Simulation summary

1. MgGaF$_5$ in P$\bar{1}$, No. 2: r2SCAN crystallographic density D$_x$ 3.80 g/cm³, E$_{coh}$ per atom 4.54 eV per atom
2. CuBe2InTe4 in I-42m, (111) surface: r2SCAN+rVV10 (remark: may be polar) specific surface energy 0.6 J/m^2